Simulation summary

At the r2SCAN level, Hf4GaC2P (space group P-6m2) shows a Hf–C nearest-neighbor distance of 2.29 Å, a Hf–P nearest-neighbor distance of 2.62 Å and a Hf–Ga nearest-neighbor distance of 2.91 Å.

According to r2SCAN, WNi2Rh (space group Pmmn) has a closest Ni–Ni contact distance of 2.55 Å, a Ni–Rh nearest-neighbor distance of 2.57 Å and a W–Ni nearest-neighbor distance of 2.57 Å.

At the r2SCAN level, TiFe4Au (space group F-43m) shows a closest Fe–Fe contact distance of 2.40 Å, a Ti–Fe nearest-neighbor distance of 2.84 Å and a Fe–Au nearest-neighbor distance of 2.85 Å.

According to r2SCAN, Ba8Y4CuW3O24 (space group I4/mmm) has a W–O nearest-neighbor distance of 1.90 Å, a Cu–O nearest-neighbor distance of 2.03 Å, an Y–O nearest-neighbor distance of 2.10 Å and a Ba–O nearest-neighbor distance of 2.76 Å.

According to r²SCAN+U, CdV2O(PO4)2 (space group Pnma) has a P–O nearest-neighbor distance of 1.49 Å, a V–O nearest-neighbor distance of 1.91 Å and a Cd–O nearest-neighbor distance of 2.29 Å.

At the r2SCAN level, BaNi3Ga2 (space group C2/m) shows a closest Ni–Ni contact distance of 2.31 Å, a Ni–Ga nearest-neighbor distance of 2.36 Å and a Ba–Ni nearest-neighbor distance of 3.05 Å.

According to r²SCAN+U, Cs3CuHg2F9 (space group C2/m) has a Cu–F nearest-neighbor distance of 1.94 Å, a Hg–F nearest-neighbor distance of 2.21 Å and a Cs–F nearest-neighbor distance of 3.02 Å.

At the r²SCAN+U level, YBi3Cr4O12 (space group Pm) shows a Cr–O nearest-neighbor distance of 1.98 Å, a Bi–O nearest-neighbor distance of 2.27 Å and an Y–O nearest-neighbor distance of 2.27 Å.

At the r²SCAN+rVV10 level, NpSbBr6 (space group C2) shows a Sb–Br nearest-neighbor distance of 2.81 Å and a Np–Br nearest-neighbor distance of 2.89 Å.

According to r2SCAN, Sr3Ni2Ge3 (space group Cmcm) has a Ni–Ge nearest-neighbor distance of 2.40 Å, a Sr–Ge nearest-neighbor distance of 3.09 Å and a Sr–Ni nearest-neighbor distance of 3.19 Å.

At the r2SCAN level, V2H (space group I41/amd) shows a V–H nearest-neighbor distance of 1.78 Å.

According to r²SCAN+rVV10, SrSmInBr6 (space group P-31c) has a Sm–Br nearest-neighbor distance of 2.86 Å, a Sr–Br nearest-neighbor distance of 3.03 Å and an In–Br nearest-neighbor distance of 3.26 Å.

At the r2SCAN level, Y12Cu5Sn (space group Immm) shows a closest Cu–Cu contact distance of 2.44 Å, an Y–Cu nearest-neighbor distance of 2.76 Å and an Y–Sn nearest-neighbor distance of 3.39 Å.

According to r2SCAN, Ba2Pd6SbAs (space group R-3m) has a Pd–As nearest-neighbor distance of 2.42 Å, a Pd–Sb nearest-neighbor distance of 2.61 Å and a Ba–Pd nearest-neighbor distance of 3.33 Å.

According to r2SCAN, Tl2AgCuF8 (space group P-1) has a Cu–F nearest-neighbor distance of 1.87 Å, a Tl–F nearest-neighbor distance of 2.25 Å and an Ag–F nearest-neighbor distance of 2.27 Å.

According to r2SCAN, MgCr2Ir3 (space group P4/mmm) has a Cr–Ir nearest-neighbor distance of 2.59 Å and a Mg–Ir nearest-neighbor distance of 2.77 Å.

At the r2SCAN level, CaZrS3 (space group Pnma) shows a Zr–S nearest-neighbor distance of 2.54 Å and a Ca–S nearest-neighbor distance of 2.75 Å.

At the r²SCAN+U+rVV10 level, C8H8Cu3Na2O16 (space group P-1) shows a H–C nearest-neighbor distance of 1.10 Å, a C–O nearest-neighbor distance of 1.24 Å, a Cu–O nearest-neighbor distance of 1.94 Å and a Na–O nearest-neighbor distance of 2.29 Å.

According to r²SCAN+rVV10, ZnGa2Cl6 (space group C2/c) has a Ga–Cl nearest-neighbor distance of 2.15 Å and a Zn–Cl nearest-neighbor distance of 2.29 Å.

According to r2SCAN, Zr2FeZn3 (space group R-3m) has a closest Zn–Zn contact distance of 2.57 Å, a Fe–Zn nearest-neighbor distance of 2.60 Å and a Zr–Fe nearest-neighbor distance of 3.02 Å.

According to r²SCAN+rVV10, Ca3In2Sb4 (space group Pnnm) has an In–Sb nearest-neighbor distance of 2.83 Å and a Ca–Sb nearest-neighbor distance of 3.11 Å.

According to r2SCAN, Pd6PtZn (space group Fm-3m) has a closest Pd–Pd contact distance of 2.75 Å, a Pd–Pt nearest-neighbor distance of 2.75 Å and a Pd–Zn nearest-neighbor distance of 2.75 Å.

According to r2SCAN, LiEuTiO4 (space group Pbcm) has a Ti–O nearest-neighbor distance of 1.77 Å, a Li–O nearest-neighbor distance of 1.98 Å and a Eu–O nearest-neighbor distance of 2.27 Å.

According to r2SCAN, Sc2PdCuAl4 (space group Amm2) has a Cu–Al nearest-neighbor distance of 2.48 Å, a Pd–Al nearest-neighbor distance of 2.51 Å, a Sc–Cu nearest-neighbor distance of 2.72 Å and a Sc–Pd nearest-neighbor distance of 2.72 Å.